Calculated properties

triclinic intermetallic FeCo4Ni7 (space group P-1)
functional: DFT (r2SCAN)
mean atomic volume: 10.7 Å³ per atom

Th5Ni6 (space group Cmmm)
functional: DFT (r2SCAN)
density: 11.05 g/cc
energy relative to competing phases: -2 meV per atom
energy of cohesion: 5.64 eV/atom
density of states at the Fermi level: 0.63 per eV per atom

tetragonal hafnium tantalum boride (HfTa2B2) (space group P4/mbm)
functional: DFT (r2SCAN)
incompressibility: 229 GPa

trigonal Sb4As2Se3 (space group P-3m1)
functional: hybrid DFT (HSE06)
theoretical VBM–CBM gap: 0.00 eV

LaIrO5 (space group P-1), (110) surface
functional: DFT (r2SCAN)
vacuum work function: 6.61 eV

monoclinic Al11O15N (space group Cm)
functional: r2SCAN+rVV10
incompressibility: 221 GPa

orthorhombic terbium manganese germanide (TbMnGe) (space group Pnma)
functional: DFT (r2SCAN)
density: 7.90 g/cc
energy relative to competing phases: 0 meV per atom
density of states at the Fermi level: 0.51 per eV per atom

monoclinic SnCdCu2TeSe3 (space group Cm)
functional: r2SCAN+rVV10
theoretical VBM–CBM gap: 0.00 eV

hexagonal intermetallic MnAl5 (space group P-62m)
functional: DFT (r2SCAN)
formation enthalpy: -0.09 eV/atom

EuGe2-type CaSi2, (10-11) slab
functional: DFT (r2SCAN)
γ_surf: 0.80 J/m2

γ′-AlNi3 (space group Pm-3m)
functional: DFT (r2SCAN)
shear modulus: 102 GPa
E-modulus: 261 GPa
lab value: shear modulus = 77 GPa (γ', polycrystalline average), Young's modulus = 200 GPa (L1_2, 298 K)

B2 MnZn (space group Pm-3m), (100) surface
functional: DFT (r2SCAN)
γ_surf: 1.66 J/m2